Within r2SCAN+rVV10, the reaction O-H* + Hf(MeCp)2Me(OMe) → O-Hf(MeCp)2Me* + MeOH (Hf(MeCp)2Me(OMe) = methoxo(methyl)bis(methylcyclopentadienyl)hafnium) on amorphous Al2O3 with 7.2 OH per nm² (2.22 nm² cell) (remark: not checked against measurements; one patch of a glass that a learned potential made; the slab has a lower form) is found to have a reaction energy with the products still adsorbed, referenced to the separated reactants of -1.43 eV, a reaction energy including product desorption, relative to the separated reactants of -0.82 eV and a byproduct desorption energy, E_des of 0.61 eV. Within r2SCAN+rVV10//rev-vdW-DF2, H abstraction from adsorbed AlH2(N(CH3)3), giving AlH(N(CH3)3)* + H*, on Cu(111) (remark: this method puts whole depositions too far uphill) is found to have a reaction energy at infinite separation of the adsorbed species of -0.03 eV. Within rev-vdW-DF2, H atom transfer from adsorbed HN(CH3)2 to the Si-terminated C54-TiSi2(111) surface, leaving N(CH3)2* (remark: not checked against measurements) is found to have a reaction energy at infinite separation of the adsorbed species of -0.22 eV. the reaction Mo((CH3)3CN)(N(CH3)2)2* → Mo(N(CH3)2)2* + (CH3)3CN* on Mo(111) was studied in r2SCAN+rVV10//rev-vdW-DF2 (remark: this method puts whole depositions too far uphill), where its reaction energy at infinite separation of the adsorbed species equals -0.40 eV. Within r2SCAN+rVV10//rev-vdW-DF2, the reaction MoI* → Mo* + I* on Mo/N-terminated β-Mo2N(001) (remark: this method puts whole depositions too far uphill) is found to have a reaction energy at infinite separation of the adsorbed species of 0.02 eV. Within r2SCAN+rVV10//rev-vdW-DF2, the elementary step SiI4* → SiI3* + I* at the Ni/Si-terminated (111) surface of NiSi (remark: not checked against measurements) is found to have a reaction energy at infinite separation of the adsorbed species of -2.07 eV. Within rev-vdW-DF2 on r2SCAN+rVV10 geometries, the reaction Al-O + H2O → Al-OH + H-O of one molecule with one Al-O bond in Zr2Al2O7 glass (for a representative 1.81 Å bond between the Al under attack (bound to 5 O) and the leaving-group O (bound to 1 Al and 2 Zr, at 112° and 133° to the bond)) (remark: the same calculation in r2SCAN+rVV10 missed its lab check on reaction energies; a learned potential made the glass; other bonds change too; the search is unsure in glasses with a metal; the attacked bond doesn't fully break) is found to have an energy of reaction from the separated gas molecule and glass, negative when energetically favored of 0.82 eV. CHCHC* dissociation into CHC* and CH* on Rh(211) was studied in RPBE//rev-vdW-DF2 (remark: not checked against measurements), where its reaction energy at infinite separation of the adsorbed species equals -0.22 eV.